Computed values

When a Ga atom (bonded to 5 O; 3.38 Å from the defect) at interstitial H (charge -1; as a hydroxyl; nearest metals Ga at 2.4 Å, Ga at 2.5 Å, In at 2.6 Å, Ga at 3.0 Å and Ga at 3.1 Å) in amorphous In-Ga mixed oxide with a molar In-to-Ga ratio of 1:5 is calculated with DFT (r2SCAN) (remark: such values missed their lab check; a learned potential made the glass; metals trap two of the electrons, and in HSE06 such forms are almost never as stable as charge +1), the ⁷¹Ga C_Q is -16.3 MHz and the electric field gradient asymmetry parameter is 0.39.
When a Ga atom (bonded to 4 O; 1.74 Å from the defect) at an O vacancy holding two H (charge 0; as two H on metals; the missing O was bonded to 3 Ga; nearest metals Ga at 1.7 Å, Ga at 1.9 Å, Ga at 2.0 Å, Ga at 3.2 Å and Zn at 3.2 Å) in amorphous Ga-Zn mixed oxide with a molar Ga-to-Zn ratio of 5:1 is calculated with DFT (r2SCAN) (remark: such values missed their lab check; a learned potential made the glass; includes a lasting rearrangement of the glass), the ⁷¹Ga C_Q is 15.5 MHz and the electric field gradient asymmetry parameter is 0.53.
We ran HSE06 on r2SCAN geometries on a Ga atom (bonded to 4 O; 3.44 Å from the defect) at an O vacancy holding one H (charge -1; as H on metal; the missing O was bonded to 3 Ga; nearest metals Ga at 1.5 Å, Ga at 1.8 Å, Ga at 2.2 Å, Ga at 3.3 Å and Ga at 3.4 Å) in glassy Ga$_2$O$_3$ (remark: such values missed their lab check; a learned potential made the glass; metals trap two of the electrons; the sign means little, as η is near 1) and found that its ⁷¹Ga C_Q is -19.3 MHz.
When a Ga atom (bonded to 5 O; to 4 O without the defect; 3.91 Å from the defect) at an O vacancy holding two H (charge 0; as two H on metals; the missing O was bonded to 2 Ga and 2 Zn; nearest metals Ga at 2.2 Å, Ga at 2.4 Å, Zn at 2.5 Å, Zn at 2.6 Å and Ga at 3.6 Å) in amorphous Ga-Zn mixed oxide with a molar Ga-to-Zn ratio of 2:1 is calculated with HSE06 on r2SCAN geometries (remark: such values missed their lab check; a learned potential made the glass; the sign means little, as η is near 1), the ⁷¹Ga C_Q is 14.4 MHz.